ordered Cd0.6Mg0.4S0.6Te0.4 (I-4m2) by hybrid DFT (HSE06) (remark: doubtful: it includes the strain energy of another functional's geometry) -> heat of formation -0.9 eV/atom
arsenic trifluoride (AsF3) (Ama2) by HSE06+D3 -> V/N 17 Å3/atom
CuGaSnSe4 (I-4), +1% biaxial strain in the (001) plane by hybrid DFT (HSE06) -> strain component in the direction normal to (001) -0.891 %
CaPbHfNbO6 (P4/nmm) by DFT (PBEsol) -> V/N 13 Å3/atom
Cs3K2AgSb2 (R-3m), -1.2% biaxial strain in the (10-10) plane by DFT (r2SCAN) -> computed E_g^dir 1.789 eV
ordered Sr2InZn3Sn1.5Ge2.5 (Fmm2) by DFT (LDA) -> computed energy band gap 0.0 eV
Cu3In2Sn3 (R-3m), cell parameters taken from Ag3In2Sn3 by DFT (LDA) (remark: doubtful) -> density of electronic states g(E) within roughly 0.2 eV on either side of the Fermi level 0.351 states/eV per atom
SrMgSb (I4/mmm), cell parameters taken from CaMgSb by hybrid DFT (HSE06) -> computed energy band gap 0.0 eV